Simulation summary

Crystal & Symmetry & System & Functional & Cell volume per atom [Å3/atom] \\
\hline
YAlC & Cmcm, no. 63 & - & r2SCAN & 18 \\
Ni$_{8}$Rh$_{15}$ZrO$_{32}$ & P1, no. 1 & - & r2SCAN+U & 11 \\
ScZr$_{3}$ & P6$_{3}$/mmc, no. 194 & non-spin-polarized & r2SCAN+rVV10 & 23 \\
SrPdGa$_{2}$ & Cmcm, no. 63 & - & r2SCAN & 22 \\